Cr<sub>5</sub>B<sub>3</sub> (I4/mcm), (112) surface plane, without spin polarization; r2SCAN; specific surface energy: 3.55 J/m²
BaCuSn2 (Cmcm), (110) surface; LDA; specific surface energy: 0.73 J/m²